Crystal & Case & Functional & Remark & Harmonic vibrational frequency of the band's lowest mode [cm^-1] & max. harmonic freq. in the band [cm^-1] & Harmonic wavenumber for polarization perpendicular to the surface [cm^-1] & Harmonic vibrational frequency (E ∥ surface) [cm^-1] \\
\hline
alpha-cristobalite SiO$_2$ (101) surface carrying 4.9 × 10¹⁴ single silanols/cm² & band of the rock of CH3 bonded to O (6 modes per cell) at the reacting site before the step O-Hf(OMe)3* → O-HfH(OMe)2* + H2C=O (earlier: Hf(OMe)4 monomer binds at O-H and loses OMe as MeOH), lateral cell size 1.6 nm² & r2SCAN+rVV10 & such values missed their lab check in r2SCAN+rVV10 & 1172 & 1185 & 1184 & 1179 \\